crystal, symmetry, system, functional, enthalpy of formation [eV per atom]
MnCo3Al2Ga2, P4mm, 2 + 2 superlattice, PBEsol, -0.41
SrCaGe2N2, P4mm, 1 + 1 superlattice, vdW-DF3-opt1, -0.79